Simulation summary

NiCu5Al4 in P3m1, no. 156 was studied in r2SCAN+rVV10, where its density of states N(E) averaged over approximately E_F ± 0.2 eV equals 0.421 states/eV per atom, its spin polarization P close to the Fermi level equals -20.25 % and its largest atomic spin magnetic moment equals 0.581 μ_B.

Within PBEsol+DMFT, body-centered cubic Mo ((111) biaxial strain, ε = -1.5%) is found to have a largest paramagnetic-state d-shell local moment at long times of 0.029 μ_B, a largest instantaneous d-shell moment m_inst of 1.746 μ_B and a quasiparticle mass enhancement of 1.099.

Cd2HgZnS4 in P1, no. 1 was studied in HSE06 (remark: doubtful: it includes the strain energy of another functional's geometry), where its energy measured from that of the Pm ordering with an unlike-pair fraction of 62% equals -1.583 meV per atom.

CdHg4S3Te2 in Imm2 was studied in PBEsol, where its V/N equals 28.8 Å³ per atom.